Calculated properties

LDA run on Cd4SSeTe2 [No. 111] finished: calculated Eg = 0.4 eV
HSE06 run on ordered Cd0.5Mg0.5S [No. 160] finished: calculated Eg = 2.8 eV
HSE06 run on ZnFe7N2 [No. 139] finished: calculated Eg = 0.0 eV
HSE06 run on TaHfMo2P4 [No. 38], at the lattice parameters of TaNbMo2P4 finished: calculated Eg = 0.0 eV
HSE06 run on ordered GaP0.5Sb0.5 [No. 8], at the lattice parameters of Ga2AsSb finished: calculated Eg = 0.7 eV
r2SCAN run on Ag5BrI4 [I4/mmm], +2% biaxial strain in the (110) plane, other dimensions held finished: calculated Eg = 1.2 eV
LDA run on SnGeSSe [No. 160], at a pressure of 0.5 GPa (remark: doubtful: the k-points may have missed a band edge, or a crossing of bands) finished: calculated Eg = 0.4 eV
HSE06 run on K2Li4AsSb [Pmm2] finished: calculated Eg = 1.4 eV
HSE06 run on TaPd3 [No. 166] finished: calculated Eg = 0.0 eV
LAK run on CuTl2PS2 [No. 119], at the lattice parameters of CuIn2PS2 finished: calculated Eg = 0.0 eV
r2SCAN run on MgPdZn2 [I4/mmm] finished: calculated Eg = 0.0 eV
HSE06 run on Fr4AuBr3 [No. 65] finished: calculated Eg = 3.6 eV
LDA run on CdZn4Se4Te [No. 160], at a pressure of 1 GPa finished: calculated Eg = 0.0 eV
HSE06 run on K2S2O5 [No. 11] finished: calculated Eg = 4.9 eV
LDA run on BaHBrCl [No. 6], at a pressure of 4 GPa finished: calculated Eg = 4.9 eV
PBEsol0 run on MgZn3S3Se [Amm2], -2% biaxial strain in the (001) plane finished: calculated Eg = 3.7 eV